| Formula | Symmetry | System | Functional | Lowest optical phonon at the zone centre (negative if imaginary) [cm⁻¹] |
|---|---|---|---|---|
| Ti$_{3}$TaNb$_{2}$W$_{3}$Al$_{3}$ | Imm2, orthorhombic | +2% (001) biaxial strain | N12 | 85.74 |